[rev-vdW-DF2] NH2/H-terminated AlN(10-10) (one NH2 on each surface Al, one H on each surface N), band of the scissor of NH2 bonded to Al (3 modes per cell) at the reacting site before the step N-H* + Hf(NEtMe)4 → N-Hf(NEtMe)3* + HNEtMe, 0.9 nm² supercell: harmonic band position averaged over modes with intensities as weights = 1521 1/cm
[r2SCAN+rVV10] Ta(NMe2)5 adsorbed on bare Mo(110), non-dissociative adsorption, θ = 0.89 nm⁻² (remark: partly dissociated, with a bond stretched by over 18%; at best metastable, as a reacted form is lower in r2SCAN+rVV10): largest Δr(C–N) upon adsorption = 0.021 Å
[r²SCAN] non-crystalline In–Ga–Zn oxide with [In]:[Ga]:[Zn] = 2:1:2, Zn atom (bonded to 5 O; 2.69 Å from the defect) at interstitial H (charge -1; as a hydroxyl; nearest metals Ga at 2.4 Å, Zn at 2.4 Å, Zn at 2.6 Å, Zn at 2.7 Å and Zn at 2.9 Å) (remark: not checked against measurements; a learned potential made the glass; metals trap two of the electrons, and in HSE06 such forms are almost never as stable as charge +1; includes a lasting rearrangement of the glass; without the cell's charged background, about 0.2 eV higher per unit of positive charge; with the core hole its sign may differ): Zn 1s binding energy shift in the initial-state approximation, relative to the Zn mean in the pristine film = -0.41 eV, initial-state chemical shift of the Zn 1s XPS binding energy from the same atom's defect-free value = -0.11 eV
[r2SCAN+rVV10] slab model of the orthorhombic Pbcn HfO2 (111) surface (free-standing, 4 cation layers), indices in the a, b, c = 4.9, 5.7, 5.2 Å setting, adsorbate-free (remark: the same calculation in HSE06 missed its lab check; it may have no barrier to the lower form; only metastable; the k-mesh can miss a band edge): ionization energy from the bulk VBM averaged over both surfaces = 7.85 eV